Calculated properties

PBE0@PBE gives Al₂GaInSb₄ [Pm] (-1.5% axial strain along [001] at fixed cross-section) a calculated lowest direct band-gap energy E_dir of 1.422 eV.

r2SCAN gives ordered W₀.₅Mo₀.₅Te₂ [Pmma] (remark: doubtful) an effective mass of electrons of 0.97 m_0.

r2SCAN gives Au3Ag2Sn [C2/m] (-1.5% biaxial strain in the (001) plane) a longest Ag–neighbour distance in the first coordination sphere of 3.567 Å and a lattice strain perpendicular to the (001) planes of 1.672 %.

PBEsol predicts that a 2D sheet of BiInPBr (+4% in-plane biaxial strain) (remark: doubtful) has an E_vac − E_VBM of 5.10 eV.

PBE predicts that Nb₂O₅ [Pmmn] has a ρ_calc of 4.409 g cm⁻³, an average nearest-neighbour interatomic distance of 1.864 Å, a cell parameter a of 3.840 Å, a cell length b of 13.01 Å, a lattice constant c of 4.009 Å and a minimum nearest-neighbour distance for Nb of 1.784 Å. In the lab, Nb2O5 (phase not stated) shows a density of 4.47 g/cm³.

LDA gives Nb₂CN [P4/nmm] (uniaxially strained by -1.6% along [001]) a DOS within ~0.2 eV of E_F of 0.418 states/eV per atom.

MACE-MPA-0 (machine-learned potential) gives Sn2GeSiO8 [P2/m] (+3% biaxial strain in the (001) plane) a mean atomic volume of 11.0 A^3/atom.

PBEsol gives fluorite-type CoSi₂ a cell parameter a of 5.313 Å, a ρ_calc of 5.099 g cm⁻³, an average nearest-neighbour interatomic distance of 2.300 Å, a shortest Co–X distance (X in the first shell) of 2.300 Å and a longest Co–neighbour distance in the first coordination sphere of 2.300 Å. In the lab, it shows a = 5.36 Å (fluorite, 298 K) and a density of 4.9 g/cm³ (300 K).